Calculated properties

Fe2(HPO3)F2 (space group No. 62); r2SCAN+U; electron mass parallel to the b-axis 28 m_e; electron effective mass along c 43 m_e
Mg4Pd5Sn4 (space group No. 160); r²SCAN; bare plasma frequency ωpl 5.86 eV; root-mean-square Fermi velocity 8.07 ×10⁵ m/s; ρλ 12.2 ×10⁻¹⁶ Ω m²; minimum plasma frequency 5.04 eV; largest intraband plasma frequency 6.23 eV; ρ0λ along the best axis 10.8 ×10⁻¹⁶ Ω m²
Na5B2P3O13 (space group No. 4); r²SCAN; electronic band gap at the r2SCAN level without SOC 6.01 eV
Ca2Cu3Ga5 (space group No. 72); r²SCAN; ε′(633 nm) -9.8; dielectric loss factor ε″ at 633 nm wavelength 18